With r2SCAN meta-GGA, we obtain for an Au atom occupying a Si lattice site (Au_Si) in low quartz (silica) (charge -3, atom: Si with 4 O at 1.60 to 1.66 Å and 1 Au at 2.55 Å, 2.6 Å from the defect) a ground-state Bader charge of Si of 3.17 e and a shift in the QTAIM atomic charge of Si from its value in the defect-free crystal of -0.06 e.
With r2SCAN on r2SCAN+rVV10 geometries, we obtain for a surface Si atom (bonded to 3 Si, and to C of the adsorbate; 0.3 Å below the adsorbate-free surface's top heavy atom; one of 4 alike) beside intact adsorbed thiophene on bare Si(100), with buckled dimers (p(2×2)) (coverage 0.85 per nm²) a ground-state Bader charge of Si of 0.65 e, a QTAIM charge of Si in the presence of the core hole, including the hole's charge of -0.78 e and a highest minus lowest initial-state Si 2p3/2 core-level shift (CLS) among like atoms of 0.11 eV.